Calculated properties

Task: estimate the RPBE result for ScBN₂ (R3m, No. 160).
Answer: electron effective mass 1.38 m0

Q: What does PBE+D3(BJ) give for WMoS₂Se₂ (P6̄m2, No. 187)?
A: The electron effective mass is 0.64 m0.

When AlSb (F-43m) is measured, the electron mass is 0.3 m_e (mean value).
Task: estimate the AM05 result for wurtzite aluminum antimonide.
Answer: electron effective mass 0.15 m0

Task: estimate the revPBE result for BiAlO₃ (R3m, No. 160) ((0001) in-plane biaxial strain of +1.5%, no out-of-plane cell relaxation).
Answer: electron effective mass 0.33 m0

Task: estimate the DFT (PBE) result for a two-dimensional crystal of Ga₆Se₅S.
Answer: electron effective mass 0.17 m0

Task: estimate the DFT-LDA result for YInGa₄Al₂N₈ (Pm, No. 6) (uniaxial [100] strain of +1.2%).
Answer: electron effective mass 0.20 m0

Q: What does WC give for MgCd₅S₃Se₃ (P3m1, No. 156)?
A: The electron effective mass is 0.09 m0.

Q: What does r2SCAN meta-GGA give for W₂TeO₉ (Imma, No. 74) (Imma chemical order, 67% hetero-pairs) (remark: doubtful)?
A: The electron effective mass is 0.59 m0.

Task: estimate the r2SCAN meta-GGA result for Cu2GaBTe4 (I-4).
Answer: electron effective mass 0.38 m0

When unstrained SiC (α, P63mc) is measured, the electron mass is 0.6 m_e (averaged effective mass).
Task: estimate the r2SCAN meta-GGA result for 33R-silicon carbide (uniaxial [0001] strain of +1.6%).
Answer: electron effective mass 0.48 m0

Task: estimate the rev-vdW-DF2 result for brucite-type CdH₂O₂ (uniaxial strain ∥ [112̄0]: +4.5%, transverse dimensions constant).
Answer: electron effective mass 0.31 m0

Task: estimate the DFT-LDA result for HfSn₂S₃Se₃ (Cm, No. 8) (remark: doubtful: the gap is so narrow that the bands may be inverted).
Answer: electron effective mass 0.64 m0